Calculated properties

| crystal | case | theory | remark | lowest temperature of the ALD window (scanned from 50 to 400 °C) [°C] |
|---|---|---|---|---|
| O2-based thermal ALD of iridium on Ir(100) from the acetylacetonate precursor Ir(C2H4)2(acac) | doses: 10 Pa for 2 s then 100 Pa for 10 s, with 5 s purges, acac: acetylacetonate | a mean-field microkinetic model on optB88-vdW//rev-vdW-DF2 (worse than guessing on published processes) | this model missed its lab check; the precursor already loosens a ligand as it lands; the model has no sink for the precursor's carbon, so any that stays limits growth | 75 |
| Ru growth on Ru(10-11) by thermal ALD with an EBBDRu/O3/H2 pulse sequence | doses: 10 Pa for 2 s then 100 Pa for 10 s then 100 Pa for 10 s, with 5 s purges, PhEt: ethylbenzene | a mean-field microkinetic model on rev-vdW-DF2 (worse than guessing on published processes) | this model missed its lab check; the precursor already loosens a ligand as it lands; the model has no sink for the precursor's carbon, so any that stays limits growth; saturation is unsure, as dense layers rebuild the surface; the precursor may go on decomposing, so the real window may end far lower; the film may be impure | 125 |